{"formula": "Ta4CN", "sg": "C2/m", "xc": "DFT-r2SCAN", "heat of formation [eV atom⁻¹]": -0.83}
{"formula": "Co3MnGe2", "sg": "Pmma", "xc": "DFT-r2SCAN", "bulk modulus [GPa]": 170}
{"formula": "SrLa2Se4", "sg": "I-42d", "xc": "DFT-r2SCAN", "net spin moment [μB/atom]": 0.00}
{"formula": "(112) Ga2MgGeN4 surface", "sg": "I-42m", "xc": "r²SCAN+rVV10", "remark": "may be polar", "specific surface energy [J m⁻²]": 2.82}
{"formula": "Ho4Sb3Te", "sg": "Pmmm", "xc": "DFT-r2SCAN", "phonon-limited resistivity at 300 K along the most conductive direction (r2SCAN) [μΩ-cm]": 19.99}
{"formula": "TaCu2AgS4", "sg": "P-42m", "xc": "HSE06, on the structure from r²SCANh, of the electrons alone, at long wavelengths", "HSE06 refractive index": 2.189, "birefringence at the HSE06 level": 0.084}
{"formula": "wolframite-type manganese molybdate", "case": "start: HSE06", "xc": "spin-polarised G0W0 from HSE06", "energy of the lowest unoccupied d state relative to the CBM (G0W0 on HSE06) [eV]": 0.00}
{"formula": "CaIrSn", "sg": "Pnma", "xc": "r²SCAN+rVV10", "heat of formation [eV atom⁻¹]": -0.64}
{"formula": "HgGa4Sb4Te", "sg": "R3m", "xc": "Meep, on r²SCAN with the gap of HSE06", "WGP extinction ratio at 248 nm [dB]": 29.5, "WGP transmittance at 248 nm [%]": 50}
{"formula": "Ga2Rb3As2", "sg": "Immm", "xc": "DFT (LDA)", "net spin moment [μB/atom]": 0.00}
{"formula": "Ag5Al6", "sg": "C2/m", "xc": "DFT-r2SCAN", "mean atomic volume [Å³/atom]": 16.5}
{"formula": "(201) CuLi3O3 surface", "sg": "P4_2/mnm", "xc": "r²SCAN+U", "specific surface energy [J m⁻²]": 0.92}
{"formula": "Cu4Au3Al2", "sg": "P-1", "xc": "DFT-r2SCAN", "heat of formation [eV atom⁻¹]": -0.20}
{"formula": "Mo3Ti2", "sg": "I4/mmm", "case": "spin-orbit: if heavy", "xc": "isotropic Eliashberg theory in r²SCAN", "isotropic Migdal–Eliashberg critical temperature [K]": 13.2, "experimental value": "Ti0.4Mo0.6 (alloy, β, Im-3m): superconducting temperature 1.4 K (polycrystal, quenched from 1100 °C, magnetic)"}
{"formula": "CdP2", "sg": "Pna21", "xc": "DFT-r2SCAN", "elastic shear modulus [GPa]": 30, "modulus of elasticity in tension [GPa]": 78}
{"formula": "SnBi2Te4", "sg": "R-3m", "xc": "perturbation theory (r²SCAN)", "ε_inf specified in the AMSET settings": 29.1}
{"formula": "PdMn5S8", "sg": "C2/m", "xc": "r²SCANh", "heat of formation [eV atom⁻¹]": -0.86}
{"formula": "ZrScN2", "sg": "P4/mmm", "xc": "DFT-r2SCAN", "superconducting gap variation across the Fermi surface (r2SCAN, SOC-corrected where applicable) [%]": 158, "London magnetic penetration depth of the defect-free crystal (r2SCAN plus any SOC correction) [nm]": 35, "ξ0 (clean limit, r2SCAN + any SOC correction) [nm]": 939, "λ × mean-squared phonon energy from r2SCAN (SOC correction included, if any) [meV²]": 947, "ωln [meV]": 40.8}
{"formula": "Co10Ge3O16", "sg": "R-3m", "case": "temperature: 300", "xc": "Boltzmann equation in PET-OMat, on a structure that the potential relaxed and DFT didn't", "remark": "without scattering by spins", "BTE-calculated LTC along the b axis at 300 K using a machine-learning force field (MLFF) [W m⁻¹ K⁻¹]": 7.66, "κL along c at 300 K (MLIP-BTE) [W m⁻¹ K⁻¹]": 8.50}
{"formula": "GaCoMn", "sg": "I4mm", "case": "j: 0.3, double counting: fixed, bands: r2scan, kelvin: 600", "xc": "r²SCAN+DMFT at 600 K with J = 0.3 eV and a fixed double counting", "relative change in ρ at one-tenth of the assumed scattering rate [%]": 63}
{"formula": "(11-21) Pt5Sr surface", "sg": "P6/mmm", "xc": "r²SCAN+rVV10", "work function φ [eV]": 4.64}
{"formula": "Zn3BeS4", "sg": "R3m", "xc": "B3LYP", "theoretical band gap Eg [eV]": 3.86}
{"formula": "aluminium vanadate", "sg": "Cmcm", "xc": "DFT-r2SCAN", "net spin moment [μB/atom]": 0.00}
{"formula": "(01-12) Zr3O surface", "sg": "R-3c", "xc": "DFT-r2SCAN", "work function φ [eV]": 3.56}